The band of the rock of CH3 bonded to N (the highest in wavenumber of 4 such; 2 modes per cell) at the reacting site after the step N-H* + HfCp(NMe2)3 → N-Hf(C5H5)(NMe2)2* + HNMe2 on β-Si3N4(0001) with 6.0 NH2 and 6.0 NH per nm² (1.5 nm² cell) was studied in rev-vdW-DF2 (remark: not checked against measurements; the product may have lower forms), where its infrared intensity (per cell, field normal to the surface) equals 3.4 km/mol.